{"formula": "(0 0 1)-oriented monoclinic CsC2N5 surface", "sg": "C2/c", "case": "slab thickness = 6.0 Å", "xc": "r²SCAN+SOC", "ionization potential [eV]": 6.9}
{"formula": "tetragonal MgAg2SiTe4", "sg": "I-42m", "xc": "mTASK", "remark": "doubtful", "conduction-band effective mass [mₑ]": 0.26}
{"formula": "(1 0 1)-oriented tetragonal Y5Sc4Rh4 surface", "sg": "I4/m", "case": "slab thickness = 3.9 Å", "xc": "DFT (r2SCAN)", "mean nearest-neighbor separation [Å]": 2.613, "extent of the slab's atomic coordinates along the surface normal [Å]": 2.842, "shortest nearest-neighbor distance [Å]": 2.418}
{"formula": "RhCu3Ga3", "sg": "P63/m", "case": "(0001) surface, 10.3 Å film", "xc": "hybrid DFT (HSE06)", "remark": "doubtful", "density of states within about 0.2 eV of the Fermi energy [states/eV per atom]": 0.286}
{"formula": "(1 0 1)-oriented tetragonal BaBiS2F surface", "sg": "P4/nmm", "case": "slab thickness = 11.8 Å", "xc": "hybrid DFT (HSE06)", "surface energy [J m⁻²]": 0.4}
{"formula": "rhombohedral Mg4Pt2PdAg", "sg": "R-3m", "xc": "vdW-DF2", "remark": "doubtful: it includes the strain energy of another functional's geometry", "formation energy per atom [eV/atom]": -0.7}
{"formula": "rhombohedral Ti2CGe", "sg": "R-3m", "case": "neutral C_i defect, 28-atom host supercell, chemical potentials taken from the elemental phases", "xc": "DFT (LDA)", "remark": "doubtful: it includes the strain energy of another functional's geometry", "formation energy E_f [eV]": 1.4}
{"formula": "triclinic Ba8IrO2", "sg": "P-1", "case": "neutral V_Ba defect (9-fold site), 33-atom host supercell, chemical potentials taken from the elemental phases", "xc": "hybrid DFT (HSE06)", "remark": "doubtful: it includes the strain energy of another functional's geometry", "formation energy E_f [eV]": 1.7}
{"formula": "triclinic GeSnSiC3", "sg": "P1", "xc": "r²SCAN+rVV10", "remark": "doubtful: it includes the strain energy of another functional's geometry", "formation energy referenced to the Cm phases of GeSi2C3 and GeSn2C3 [meV per atom]": 67.36}
{"formula": "(10-10)-oriented hexagonal La3Rh2CuIn3 surface", "sg": "P-62m", "case": "slab thickness = 19.5 Å", "xc": "HSEsol", "calculated bandgap energy [eV]": 0.0}
{"formula": "orthorhombic RaBiO2I", "sg": "Cmcm", "case": "Se_I defect, sublattice concentration 1/8", "xc": "hybrid DFT (HSE06)", "a-axis length [Å]": 6.182, "b-axis length [Å]": 14.89, "unit-cell edge length c [Å]": 5.850, "mean distance between the dopant and its 21 nearest neighbours [Å]": 4.153, "relative change in volume per atom [%]": -0.441}
{"formula": "monoclinic BaCuNiF6", "sg": "C2", "xc": "hybrid DFT (HSE06)", "calculated bandgap energy [eV]": 4.2}
{"formula": "InBi", "sg": "I4/m", "xc": "DFT-PBEsol", "density of states within about 0.4 eV of the Fermi energy [states/eV per atom]": 0.515}
{"formula": "cubic Zr7In", "sg": "Fm-3m", "case": "neutral Zr_i defect, 32-site supercell, μ_In at the In-rich limit", "xc": "DFT-PBEsol", "formation energy E_f [eV]": 3.1}
{"formula": "rhombohedral Hf2Ta2WC5", "sg": "R-3m", "case": "Cr_W defect, sublattice concentration 1/4", "xc": "DFT (r2SCAN)", "remark": "doubtful", "density of states within about 0.4 eV of the Fermi energy [states/eV per atom]": 0.267, "net μ_spin per cell [μB]": 2.57, "maximum local spin moment [μB]": 2.410}
{"formula": "tetragonal Ta4Mn", "sg": "I4/m", "xc": "DFT (r2SCAN)", "density of states within about 0.2 eV of the Fermi energy [states/eV per atom]": 0.783}
{"formula": "(0 0 1)-oriented orthorhombic BaMgO2 surface", "sg": "Pnma", "case": "slab thickness = 18.0 Å", "xc": "DFT-PBEsol", "surface energy [J m⁻²]": 0.9}
{"formula": "MnPt3O8", "case": "neutral V_Pt defect in a sheet, 36-atom simulation cell", "xc": "EV93", "remark": "not the ground state", "ionization potential [eV]": 6.8}
{"formula": "(0 0 1)-oriented orthorhombic Ni2HfSi surface", "sg": "Pmma", "case": "slab thickness = 18.1 Å", "xc": "SevenNet-l3i5 (machine-learned potential)", "surface energy [J m⁻²]": 2.2}
{"formula": "Fe3Pt2Ni", "sg": "C2/m", "xc": "PET-OMat-S (machine-learned potential)", "frequency of the lowest Γ-point optical mode (negative values denote imaginary frequencies) [1/cm]": 72.22}
{"formula": "L11 PtCu", "case": "Ag_Pt defect, sublattice concentration 1/16", "xc": "hybrid DFT (HSE06)", "density of states within about 0.4 eV of the Fermi energy [states/eV per atom]": 0.342}
{"formula": "orthorhombic Ba6Au3SbAs2", "sg": "Immm", "xc": "hybrid DFT (HSE06)", "formation energy per atom [eV/atom]": -1.0}
{"formula": "Ga8Se3S5", "sg": "P1", "case": "neutral S-on-Se antisite (site 1 of 3), 32-atom cell, from the pure elements", "xc": "PBEsol+D3", "remark": "doubtful: it includes the strain energy of another functional's geometry", "formation energy E_f [eV]": -0.5}
{"formula": "(1 0 0)-oriented monoclinic Fe2Co3Ni2 surface", "sg": "C2/m", "case": "slab thickness = 3.8 Å", "xc": "DFT (r2SCAN)", "mean nearest-neighbor separation [Å]": 2.349, "extent of the slab's atomic coordinates along the surface normal [Å]": 2.842, "shortest nearest-neighbor distance [Å]": 2.333}